{"formula": "BN", "sg": "F-43m", "case": "C on B's site next to a vacancy of N, charge +1, spin 1/2, about C3v symmetry, nucleus: B with 3 N at 1.52 to 1.54 Å, 2.75 Å from the atom with the most spin, mean of 3 alike", "xc": "HSE06", "remark": "in a test radical the isotropic part was over 25% off the all-electron value", "principal ¹¹B hyperfine value (smallest in size) [MHz]": 26.6, "principal ¹¹B hyperfine value (middle in size) [MHz]": 26.6, "principal ¹¹B hyperfine value (largest in size) [MHz]": 41.6, "core-polarization part of the isotropic ¹¹B hyperfine coupling [MHz]": -5.21}